hexagonal Li2Ba2AsBi in P-6m2, hexagonal by DFT (PBEsol) => elastic Debye temperature 229.2 K
rhombohedral MgZnSe2 in R3m, rhombohedral by DFT (PBEsol) => elastic Debye temperature 249.2 K
tetragonal BeHgGeSe4 in I-4, tetragonal by r2SCAN meta-GGA => elastic Debye temperature 230.2 K
monoclinic KAgCl3 in C2/c, monoclinic by DFT (PBEsol) => elastic Debye temperature 152.7 K
monoclinic Y4CoPtPd in P2/m, monoclinic by DFT (PBEsol) => elastic Debye temperature 238.3 K
orthorhombic VGe2 in Pnma, orthorhombic by DFT (PBEsol) => elastic Debye temperature 480.7 K
orthorhombic BiSF in Pnma, orthorhombic by rev-vdW-DF2 => elastic Debye temperature 259.2 K
monoclinic Cu2MnSiSSe3 in Cm, monoclinic, cell parameters taken from Cu2CdSiSSe3 by DFT (PBEsol) => elastic Debye temperature 281.5 K
tetragonal Y2GaAl in P4/mmm, tetragonal by DFT (PBEsol) => elastic Debye temperature 310.3 K
orthorhombic CrOs3 in Pmmn, orthorhombic by HSE06 hybrid DFT => elastic Debye temperature 477.1 K
orthorhombic InGa3PSb3 in Amm2, orthorhombic by PET-MAD-S 1.6 (machine-learned potential) => elastic Debye temperature 253.8 K
3R-CaGe2 in R-3m, rhombohedral by DFT-LDA => elastic Debye temperature 360.5 K
orthorhombic In6AsSb5 in Pmm2, orthorhombic by PET-OMat-S (machine-learned potential) => elastic Debye temperature 188.2 K
tetragonal SrInAlS4 in P4/nbm, tetragonal by DFT (PBEsol) => elastic Debye temperature 273.4 K
Ca4SSe3 in Cmmm by DFT (PBEsol) => elastic Debye temperature 358.7 K
hexagonal Ba2SrBr6 in P-62m, hexagonal by r2SCAN meta-GGA => elastic Debye temperature 182.3 K
monoclinic La6As2P3Te in C2/m, monoclinic by DFT (PBEsol) => elastic Debye temperature 292.2 K
tetragonal In4C2SSe in I-4, tetragonal by DFT (PBEsol) => elastic Debye temperature 301.2 K
orthorhombic Sr4Pt3P in Pmm2, orthorhombic by HSE06 hybrid DFT => elastic Debye temperature 201.3 K
monoclinic Cs6H2ClF3 in Cm, monoclinic by HSE06 hybrid DFT => elastic Debye temperature 145.5 K
orthorhombic YbI2 in Pnnm, orthorhombic by HSE06 hybrid DFT => elastic Debye temperature 124.8 K
rhombohedral LaTlSeTe in R3m, rhombohedral by r2SCAN meta-GGA => elastic Debye temperature 168.2 K
orthorhombic Zn3MnO4 in Pmmm, orthorhombic by rigid-ion Morse (force field) => elastic Debye temperature 596.0 K
monoclinic CsBe2I5 in C2, monoclinic by r2SCAN meta-GGA => elastic Debye temperature 119.2 K